- ordered Hf0.75Zr0.25C (space group Pm-3m, cubic): DFT (r2SCAN) atomic volume 13 Å³ per atom